r2SCAN meta-GGA predicts that a neutral Na interstitial in Na2PdC2 (P-3m1) (30-atom cell) has a maximum displacement of a host atom from its unrelaxed position of 0.413 angstrom.
GGA-PBEsol gives neutral interstitial P in monoclinic Na₂PS₃ (C2/m) (supercell of 36 atoms) a maximum displacement of a host atom from its unrelaxed position of 0.159 angstrom.
GGA-PBEsol gives neutral interstitial O in stishovite (SiO₂) (supercell of 24 atoms) a maximum displacement of a host atom from its unrelaxed position of 0.793 angstrom.
GGA-PBE predicts that a neutral interstitial H atom in rhombohedral AlGa₂InO₆ (R3) (supercell of 40 atoms) has a maximum displacement of a host atom from its unrelaxed position of 0.345 angstrom.
r2SCAN meta-GGA predicts that neutral interstitial Sn in tetragonal SnSi₃Ge₄ (I-42m) (supercell of 32 atoms) has a maximum displacement of a host atom from its unrelaxed position of 2.457 angstrom.
r2SCAN meta-GGA gives a neutral Pb interstitial in PbCdSnTe3 (P3m1) (24-atom cell) a maximum displacement of a host atom from its unrelaxed position of 2.935 angstrom.
GGA-PBEsol predicts that a neutral Ba-site vacancy (20-fold site) in beta-K2SO4-type Ba₂SiO₄ (supercell of 28 atoms) has a maximum displacement of a host atom from its unrelaxed position of 0.245 angstrom.
GGA-PBE predicts that neutral interstitial In in rhombohedral In₄P₃As (R3m) (supercell of 32 atoms) has a maximum displacement of a host atom from its unrelaxed position of 0.365 angstrom.
PBE+D3(BJ) predicts that neutral interstitial S in rhombohedral GaS (R-3m) (biaxial ε∥ = +2.4% on (0001), 52 atoms/cell) has a maximum displacement of a host atom from its unrelaxed position of 1.034 angstrom.
GGA-PBE predicts that a neutral Si vacancy (4-fold site) in Si2CGe (P63mc) (32-atom cell) has a maximum displacement of a host atom from its unrelaxed position of 0.395 angstrom.
GGA-PBEsol predicts that a neutral Sb-site vacancy (site 3 of 4) in monoclinic CaBaSb₄ (Pm) (supercell of 24 atoms) has a maximum displacement of a host atom from its unrelaxed position of 0.500 angstrom.
GGA-PBEsol gives a neutral interstitial Li atom in B1 NaCl (supercell of 32 atoms) a maximum displacement of a host atom from its unrelaxed position of 0.364 angstrom.
GGA-PBEsol gives a neutral interstitial H atom in rhombohedral Si₃Ge₃N₈ (R3) (supercell of 28 atoms) a maximum displacement of a host atom from its unrelaxed position of 0.186 angstrom.
r²SCAN+D3(BJ) predicts that neutral interstitial Se in monoclinic TiHf₂Se₆ (C2/m) (supercell of 27 atoms) has a maximum displacement of a host atom from its unrelaxed position of 1.197 angstrom.
GGA-PBEsol gives a neutral interstitial H atom in trigonal Zn₇MgO₈ (P3m1) (supercell of 48 atoms) a maximum displacement of a host atom from its unrelaxed position of 0.860 angstrom.
GGA-PBEsol predicts that neutral interstitial Rh in fcc Rh (supercell of 27 atoms) has a maximum displacement of a host atom from its unrelaxed position of 0.365 angstrom.
GGA-PBEsol gives a neutral Si interstitial in Ge2Si5 (Imm2) (28-atom cell) a maximum displacement of a host atom from its unrelaxed position of 1.524 angstrom.
r²SCAN+rVV10 predicts that neutral interstitial Sn in α-SnO (supercell of 32 atoms) has a maximum displacement of a host atom from its unrelaxed position of 0.950 angstrom.
GGA-PBE predicts that neutral interstitial O in cubic SnHf₃O₈ (P-43m) (supercell of 24 atoms) has a maximum displacement of a host atom from its unrelaxed position of 1.124 angstrom.
r2SCAN meta-GGA gives neutral interstitial Sn in rhombohedral SnGeSSe (R3m) (supercell of 28 atoms) a maximum displacement of a host atom from its unrelaxed position of 1.433 angstrom.
GGA-PBEsol gives a neutral N interstitial in Fe3Ge (Pm-3m) (32-atom cell) a maximum displacement of a host atom from its unrelaxed position of 0.059 angstrom.
GGA-PBEsol predicts that a neutral N interstitial in Y3Sc2InN6 (Pmm2) (24-atom cell) has a maximum displacement of a host atom from its unrelaxed position of 0.620 angstrom.
GGA-PBEsol gives neutral interstitial N in willemite-II Si₃N₄ (I-43d) (supercell of 28 atoms) a maximum displacement of a host atom from its unrelaxed position of 0.511 angstrom.
r2SCAN meta-GGA gives a neutral Al-on-B antisite in MoAlB MAB phase (Cmcm) (30-atom cell) a maximum displacement of a host atom from its unrelaxed position of 0.176 angstrom.
GGA-PBEsol gives a neutral N interstitial in Ga2NP (R3m) (28-atom cell) a maximum displacement of a host atom from its unrelaxed position of 0.686 angstrom.
r2SCAN meta-GGA predicts that neutral interstitial N in monoclinic SnGe₃Si₂N₈ (Pm) (supercell of 28 atoms) has a maximum displacement of a host atom from its unrelaxed position of 0.503 angstrom.
r²SCAN+rVV10 gives a neutral Ge interstitial in hexagonal Ge2Bi2Te5 (P-3m1) (36-atom cell) a maximum displacement of a host atom from its unrelaxed position of 0.251 angstrom.
GGA-PBE predicts that a neutral interstitial F atom in orthorhombic GeSiO₄ (C222₁) (supercell of 24 atoms) has a maximum displacement of a host atom from its unrelaxed position of 0.481 angstrom.
GGA-PBE predicts that a neutral F interstitial in Mg2TiGeO6 (R3) (40-atom cell) has a maximum displacement of a host atom from its unrelaxed position of 0.279 angstrom.
GGA-PBE gives a neutral interstitial O atom in rhombohedral SnSi₃C₄ (R3m) (supercell of 32 atoms) a maximum displacement of a host atom from its unrelaxed position of 0.395 angstrom.
GGA-PBE gives a neutral Ge-site vacancy (next to 1 C) in rhombohedral Ge₃C (R3m) (supercell of 28 atoms) a maximum displacement of a host atom from its unrelaxed position of 0.533 angstrom.
r2SCAN meta-GGA predicts that a neutral interstitial O atom in tetragonal Pd₂LaSb₂ (P4/nmm) (supercell of 30 atoms) has a maximum displacement of a host atom from its unrelaxed position of 0.430 angstrom.